Within r2SCAN+rVV10, tetragonal P42/nmc Hf<sub>0.5</sub>Zr<sub>0.5</sub>O<sub>2</sub> with Sc substituting 6.25% of the cation sites and charge-compensating vacancies on 1.56% of the O sites (in-plane lattice fixed to the polar phase's (111) plane at 0% biaxial strain, most stable orientation of this phase, one Hf<sub>15</sub>Zr<sub>15</sub>Sc<sub>2</sub>O<sub>63</sub> special quasirandom structure) is found to have an effective coordination number around Sc of 6.3, an average bond length of Sc of 2.149 Å, an effective coordination number around Hf of 6.6, an average bond length of Hf of 2.134 Å, an effective coordination number around Zr of 6.7 and an average bond length of Zr of 2.158 Å.

ZrO<sub>2</sub> + 6.25 at.% Sc (cation basis), orthorhombic Pbca, antipolar, with 1.56% of O sites empty to balance the dopant charge (in-plane lattice fixed to the polar phase's (001) plane at 0% biaxial strain, most stable orientation of this phase, one Zr<sub>30</sub>Sc<sub>2</sub>O<sub>63</sub> special quasirandom structure) was studied in r2SCAN+rVV10, where its effective coordination number around Sc equals 6.3, its average bond length of Sc equals 2.141 Å, its effective coordination number around Zr equals 6.8, its average bond length of Zr equals 2.144 Å, its effective coordination number around O equals 3.4 and its average bond length of O equals 2.142 Å.

HfO<sub>2</sub>:Sc (Pca2₁, 6.25% cation-site substitution, 1.56% of O sites vacant for charge balance) ((001) film, ε<sub>xx</sub> = ε<sub>yy</sub> = -3%, single SQS cell (Hf<sub>30</sub>Sc<sub>2</sub>O<sub>63</sub>)) was studied in r2SCAN+rVV10, where its effective coordination number around Sc equals 6.2, its average bond length of Sc equals 2.107 Å, its effective coordination number around Hf equals 6.7, its average bond length of Hf equals 2.104 Å, its effective coordination number around O equals 3.4 and its average bond length of O equals 2.102 Å.